Calculated properties

1. baddeleyite-type hafnium(IV) oxide, Ba–Ca defect pair (Ba_Hf–Ca_Hf): HSE06 hybrid DFT (remark: the host may rearrange around Ba_Hf–Ca_Hf(0); the host may rearrange around Ba_Hf(0); the host may rearrange around Ca_Hf(0)) binding energy Eb (Ba_Hf⁰ + Ca_Hf⁰ → (Ba_Hf-Ca_Hf)⁰, energy cost of separating the pair) 1.70 eV
2. monoclinic zirconium(IV) oxide (P2_1/c), Al–Al defect pair (Al_Zr–Al_Zr): r2SCAN meta-GGA (remark: the host may rearrange around Al_Zr–Al_Zr(+1); a lower state of Al_Zr–Al_Zr(+1) may be missing; the host may rearrange around Al_Zr(+1)) binding energy Eb (Al_Zr⁰ + Al_Zr⁺ → (Al_Zr-Al_Zr)⁺, energy cost of separating the pair) 1.91 eV
3. rutile tin(IV) oxide, Sb–vacancy defect pair (Sb_Sn–V_Sn): PBE0 (remark: Sb_Sn–v_Sn can rearrange into a lower defect; v_Sn(-4) may not be converged; v_Sn can rearrange into a lower defect) binding energy Eb (Sb_Sn⁺ + V_Sn⁴⁻ → (Sb_Sn-V_Sn)³⁻, energy cost of separating the pair) 1.98 eV
4. alpha-quartz silicon(IV) oxide, C–S defect pair (C_Si–S_O): r2SCAN meta-GGA (remark: C_Si–S_O(-2) can rearrange into a lower defect; some electrons of C_Si–S_O(-2) may be the host's own; C_Si–S_O can rearrange into a lower defect; the host may rearrange around C_Si–S_O(-2); some electrons of C_Si(-2) may be the host's own; the host may rearrange around C_Si(-2)) binding energy Eb (C_Si²⁻ + S_O⁰ → (C_Si-S_O)²⁻, energy cost of separating the pair) 1.64 eV
5. β-gallium sesquioxide (C2/m), Cl–Si defect pair (Cl_O–Si_Ga): r2SCAN meta-GGA binding energy Eb (Cl_O⁺ + Si_Ga⁺ → (Cl_O-Si_Ga)²⁺, energy cost of separating the pair) -1.17 eV
6. h-boron nitride, Al–vacancy defect pair (Al_B–V_B): HSE06 hybrid DFT (remark: Al_B–v_B(0) has rearranged away from the named sites; v_B can rearrange into a lower defect) binding energy Eb (p-type limit, EF = Ev, energy cost of separating the pair) 2.75 eV, binding energy Eb (EF = Ev + Eg/2, energy cost of separating the pair) 1.57 eV, binding energy Eb (neutral defects, energy cost of separating the pair) 2.75 eV
7. indium gallium zinc oxide (InGaZnO4) (P2/m), Li–vacancy defect pair (Li_Zn–V_Ga), an ordered alloy: r2SCAN meta-GGA (remark: Li_Zn–v_Ga(-4) can rearrange into a lower defect; Li_Zn–v_Ga(-4) may not be converged; Li_Zn–v_Ga can rearrange into a lower defect; v_Ga can rearrange into a lower defect) binding energy Eb (Li_Zn⁻ + V_Ga³⁻ → (Li_Zn-V_Ga)⁴⁻, energy cost of separating the pair) -1.14 eV
8. corundum (aluminum(III) oxide), La–vacancy defect pair (La_Al–V_Al): HSE06 hybrid DFT (remark: La_Al–v_Al can rearrange into a lower defect; v_Al can rearrange into a lower defect) binding energy Eb (La_Al⁰ + V_Al⁻ → (La_Al-V_Al)⁻, energy cost of separating the pair) 2.00 eV
9. hafnium zirconate (HfZrO4) (Pc), La–Ti defect pair (La_Zr–Ti_Hf), an ordered alloy: PBE0 binding energy Eb (La_Zr⁰ + Ti_Hf⁰ → (La_Zr-Ti_Hf)⁰, energy cost of separating the pair) 0.37 eV, binding energy Eb (La_Zr⁻ + Ti_Hf⁰ → (La_Zr-Ti_Hf)⁻, energy cost of separating the pair) 0.25 eV, binding energy Eb (La_Zr⁻ + Ti_Hf⁻ → (La_Zr-Ti_Hf)²⁻, energy cost of separating the pair) 0.04 eV, binding energy Eb (La_Zr⁻ + Ti_Hf²⁻ → (La_Zr-Ti_Hf)³⁻, energy cost of separating the pair) -0.17 eV
10. sphalerite-type cadmium(II) telluride, Na–vacancy defect pair (Na_Cd–V_Cd): HSE06 hybrid DFT binding energy Eb (Na_Cd⁻ + V_Cd⁰ + h⁺ → (Na_Cd-V_Cd)⁰, energy cost of separating the pair) 0.66 eV, binding energy Eb (Na_Cd⁻ + V_Cd⁰ → (Na_Cd-V_Cd)⁻, energy cost of separating the pair) 0.52 eV, binding energy Eb (Na_Cd⁻ + V_Cd²⁻ → (Na_Cd-V_Cd)³⁻, energy cost of separating the pair) -0.62 eV
11. zinc-blende carborundum, N–H defect pair (N_C–H_i): r2SCAN meta-GGA binding energy Eb (N_C⁺ + H_i⁺ → (N_C-H_i)²⁺, energy cost of separating the pair) -0.42 eV, binding energy Eb (N_C⁺ + H_i⁻ → (N_C-H_i)⁰, energy cost of separating the pair) 0.64 eV
12. zircon-type hafnium(IV) silicate, N–H defect pair (N_O–H_i): HSE06 hybrid DFT (remark: N_O–H_i(+6) may not be converged; the host may rearrange around N_O–H_i(+6); N_O(+5) may not be converged; the host may rearrange around N_O(+5)) binding energy Eb (p-type limit, EF = Ev, energy cost of separating the pair) -1.07 eV